* RP-phase Ba2TiO4, I4/mmm, zero stress, ideal RP cell axes, a ≤ b: LDA (remark: this method missed its lab check; functionals give different space groups) lattice constant a 3.944 Å, lattice constant b 3.944 Å, lattice constant c 13.094 Å, volume per formula unit 101.82 Å³
* layered hexagonal GaN alloyed with Mg and Zr (12.5% and 12.5% of the cation sublattice, respectively), flat layers imposed, 0 GPa, Ga36Mg6Zr6N48 quasirandom supercell, single configuration: LDA (remark: not checked against measurements) lattice constant a 3.372 Å, lattice constant c 4.593 Å